{"compound": "monoclinic Sn5Te6", "space_group": "C2/m", "method": "WC", "mean density of states in a window of roughly ±0.4 eV centred on EF [states/eV per atom]": 0.507}
{"compound": "monoclinic Sr4Ir2NiPtGa8", "space_group": "Cm", "method": "LDA", "mean density of states in a window of roughly ±0.4 eV centred on EF [states/eV per atom]": 0.490}
{"compound": "tetragonal K2VFCl4", "space_group": "P4/mmm", "method": "vdW-DF-cx", "mean density of states in a window of roughly ±0.4 eV centred on EF [states/eV per atom]": 0.420, "DOS spin polarization near EF [%]": 100, "largest atomic spin magnetic moment [μ_B]": 1.897}
{"compound": "orthorhombic Fe2Pt3Al", "space_group": "Cmmm", "system": "neutral Al_Fe defect (site 1 of 3), supercell of 36 atoms", "method": "r2SCAN", "mean density of states in a window of roughly ±0.4 eV centred on EF [states/eV per atom]": 0.442, "DOS spin polarization near EF [%]": -46.42, "total magnetic moment per cell [μ_B]": 37.62, "largest atomic spin magnetic moment [μ_B]": 3.212}